{"compound": "ReNbS₂Te₂", "system": "sheet", "method": "GGA-PBEsol", "calculated smallest direct gap [eV]": 1.113}
{"compound": "Ca₃H₂I₄", "space_group": "I4/mmm", "method": "PBE0@PBE", "calculated smallest direct gap [eV]": 4.991}
{"compound": "In₆P₅As", "space_group": "R3", "method": "HSE06@PBE", "calculated smallest direct gap [eV]": 0.922}
{"compound": "SnGeO₄", "space_group": "Cmmm", "system": "pressure: 5 GPa", "method": "HSE06@PBE", "calculated smallest direct gap [eV]": 3.081}
{"compound": "HfZr₃S₈", "space_group": "P4̄m2", "system": "pressure: 3 GPa", "method": "HSE06@PBE", "calculated smallest direct gap [eV]": 1.847}
{"compound": "Mg₆GeZnSe₈", "space_group": "C2/m", "method": "HSE06@PBE", "calculated smallest direct gap [eV]": 2.135}
{"compound": "InLu3O6", "space_group": "Pm", "method": "HSE06@PBE", "calculated smallest direct gap [eV]": 3.993}
{"compound": "InGaS₂", "space_group": "P3̄m1", "system": "biaxial ε∥ = +0.75%, (0001) plane", "method": "GGA-PBE", "calculated smallest direct gap [eV]": 0.856}
{"compound": "Ge₃Si", "space_group": "R3m", "method": "LDA", "calculated smallest direct gap [eV]": 0.283}
{"compound": "CdHgZn2S4", "space_group": "P3m1", "system": "+2% biaxial strain in the (10-10) plane, other dimensions held", "method": "AM05", "calculated smallest direct gap [eV]": 0.637}
{"compound": "Ba₂TiSnO₆", "space_group": "P4/mmm", "system": "in the unit cell of Sr₂TiSnO₆", "method": "HSEsol", "calculated smallest direct gap [eV]": 3.569}
{"compound": "ScCu3Se3", "space_group": "R-3", "system": "at 15 GPa", "method": "GGA-PBEsol", "calculated smallest direct gap [eV]": 0.858}